Computed values

r2SCAN meta-GGA run on amorphous phase of InGaZnO4 (3 K/ps quench), O atom (bonded to 2 In and 1 Ga; 2.71 Å from the defect) at an O vacancy holding one H (charge -1; as H on metal; the missing O was bonded to 2 In and 1 Zn; nearest metals Zn at 1.4 Å, Ga at 1.5 Å, In at 2.4 Å, Zn at 2.9 Å and Zn at 3.5 Å) (remark: not checked against measurements; a learned potential made the glass; metals trap two of the electrons, and in HSE06 such forms are almost never as stable as charge +1; without the cell's charged background, about 0.2 eV higher per unit of positive charge; with the core hole its sign may differ) finished: O 1s binding energy shift without final-state effects, relative to the O average in the defect-free film = 0.01 eV, initial-state O 1s core-level binding energy shift relative to the same atom in the defect-free structure = -0.03 eV